DFT results

With r²SCAN, we obtain for monoclinic Mg3WO6 (P21/c) a nearest-neighbour bond length d(W–O) of 1.90 angstrom and a nearest-neighbour bond length d(Mg–O) of 2.00 angstrom.

Calculations on rhombohedral La3ScO6 (R-3) with r²SCAN yield a phonon cutoff frequency of 591 cm-1, a highest Γ-point LO phonon wavenumber of 582 cm-1, a mean vibrational frequency of 278 cm-1, a Debye temperature from the mean phonon frequency of 533 K, a max. phononic bandgap width of 39 cm-1 and a ZPVE of 51.7 meV atom⁻¹.